Simulation summary

compound & system & theory & remark & core-level Ti 2p3/2 binding-energy shift (relative to the substrate's own line) [eV] \\
\hline
bare TiSi2 (001) substrate (C54 phase) & surface Ti atom (bonded to 7 Si, and to N of the adsorbate; 0.2 Å above the adsorbate-free surface's top heavy atom; one of 2 alike) beside reacted Sn(NMe2)4 (split into C2H6NSn (on Si and Ti), 2 × C2H6N (on Ti) and C2H6N (on Si)), surface concentration Γ = 0.64 nm⁻² & RPBE ΔSCF on r²SCAN+rVV10 geometries & its lab check passed, but had no case like this; the thin slab distorts; the surface is metastable, as it has a lower form; other products may be lower & 0.75 \\